compound  space group  system  functional  volume per atom [Å^3/atom]
SnSi2CGe2  Imm2  +3.6% biaxial strain in the (100) plane  DFT-PBE  20.8